First-principles data

compound & case & method & remark & thermodynamic threshold (T = 0 K) [eV] \\
\hline
the gas-phase dissociative ionization e⁻ + Y(NH2)2 → Y(NH2)⁺ + NH2 + 2 e⁻ & - & CCSD(T)//ωB97X-D3(BJ) & not checked against measurements & 9.72 \\
reaction WI$_{3}$(g) + e⁻ → WI$_{2}$⁻(g) + I(g) & - & CCSD(T)//ωB97X-D3(BJ) & not checked against measurements & 0.63 \\
the gas-phase ion-pair formation e⁻ + SiF3(acac) → SiF2(acac)⁺ + F⁻ + e⁻ & acac: acetylacetonato & B2GP-PLYP-D3(BJ)//ωB97X-D3(BJ) & not checked against measurements & 7.89 \\
the gas-phase ion-pair formation e⁻ + MoMeCl3 → MoCl3⁻ + CH3⁺ + e⁻ & - & ωB97M-V//ωB97X-D3(BJ) & not checked against measurements & 9.44 \\
the gas-phase dissociative electron attachment e⁻ + MoH(CO)4 → MoH(CO)3⁻ + CO & - & PBE0-D3(BJ)//ωB97X-D3(BJ) & not checked against measurements & -1.29 \\
reaction BCl$_{3}$(OH$_{2}$)(g) + e⁻ → BCl$_{2}$(OH$_{2}$)⁺(g) + Cl⁻(g) + e⁻ & - & CCSD(T)//ωB97X-D3(BJ) & not checked against measurements & 7.11 \\
gas-phase dissociative ionization e⁻ + MeCH=NH → CH3CNH + H⁺ + 2 e⁻ & parent molecule: ethanimine & r²SCAN-D4//ωB97X-D3(BJ) & - & 17.44 \\
gas-phase dissociative ionization e⁻ + AsCl2(OtBu) → AsCl2⁺ + OtBu + 2 e⁻ & - & ωB97M-V//ωB97X-D3(BJ) & not checked against measurements & 11.72 \\
CH$_{2}$C⁺ + N + 2e⁻ channel in electron ionization of gaseous CH$_{2}$CN & parent molecule: cyanomethyl radical & PBE0-D3(BJ)//ωB97X-D3(BJ) & not checked against measurements & 17.86 \\
the gas-phase dissociative electron attachment e⁻ + InMe(O2CH) → In(O2CH)⁻ + CH3 & - & CCSD(T)//ωB97X-D3(BJ) & not checked against measurements & 0.39 \\
reaction CuHF(g) + e⁻ → CuH⁻(g) + F(g) & - & r²SCAN-D4//ωB97X-D3(BJ) & not checked against measurements & 2.94 \\
TaHCl$_{3}$⁺ + H + 2e⁻ channel in electron ionization of gaseous TaH$_{2}$Cl$_{3}$ & - & r²SCAN-D4//ωB97X-D3(BJ) & not checked against measurements & 9.87 \\
gas-phase dissociative electron attachment e⁻ + Hf(NHMe)(OMe)3 → Hf(OMe)3 + NHMe⁻ & - & PBE0-D3(BJ)//ωB97X-D3(BJ) & not checked against measurements & 3.73 \\
the gas-phase dissociative ionization e⁻ + ZrMeCl2 → ZrCl2⁺ + CH3 + 2 e⁻ & - & CCSD(T)//ωB97X-D3(BJ) & not checked against measurements & 10.42 \\
gas-phase dissociative ionization e⁻ + Zr(NMe2)3 → Zr(NMe2)2 + NMe2⁺ + 2 e⁻ & - & PBE0-D3(BJ)//ωB97X-D3(BJ) & not checked against measurements; a ground state's spin is unsure; the ion is taken intact, though it has a lower isomer & 12.48 \\
the gas-phase ion-pair formation e⁻ + MoO2Cl(NEtMe) → MoO2(NEtMe)⁺ + Cl⁻ + e⁻ & - & ωB97M-V//ωB97X-D3(BJ) & not checked against measurements & 8.69 \\
the gas-phase dissociative ionization e⁻ + GaH3 → GaH2⁺ + H + 2 e⁻ & - & CCSD(T)//ωB97X-D3(BJ) & not checked against measurements & 10.44 \\
the gas-phase dissociative electron attachment e⁻ + FeOCl2 → FeCl2 + O⁻ & - & CCSD(T)//ωB97X-D3(BJ) & not checked against measurements; some of this molecule's thresholds have a large triples correction & 1.03 \\
gas-phase dissociative electron attachment e⁻ + Rh(Me-amd)(C2H4) → Rh(Me-amd)⁻ + C2H4 & Me-amd: N,N'-dimethylacetamidinato & ωB97M-V//ωB97X-D3(BJ) & not checked against measurements; a ground state's spin is unsure & 1.60 \\
the gas-phase dissociative electron attachment e⁻ + SiOFBr → SiOBr⁻ + F & - & ωB97M-V//ωB97X-D3(BJ) & not checked against measurements & 2.72 \\
the gas-phase dissociative electron attachment e⁻ + Si(vinyl)4 → Si(vinyl)3⁻ + C2H3 & - & ωB97M-V//ωB97X-D3(BJ) & not checked against measurements & 2.81 \\
the gas-phase dissociative ionization e⁻ + RuOF3 → RuF3 + O⁺ + 2 e⁻ & - & PBE0-D3(BJ)//ωB97X-D3(BJ) & not checked against measurements & 17.65 \\
gas-phase dissociative ionization e⁻ + Ti(OtBu)3 → Ti(OtBu)2⁺ + OtBu + 2 e⁻ & - & B2GP-PLYP-D3(BJ)//ωB97X-D3(BJ) & not checked against measurements & 10.88 \\
the gas-phase dissociative ionization e⁻ + IrOBr → IrO + Br⁺ + 2 e⁻ & - & ωB97M-V//ωB97X-D3(BJ) & not checked against measurements; unsure, as CCSD(T) disagrees; a ground state's spin is unsure & 15.02 \\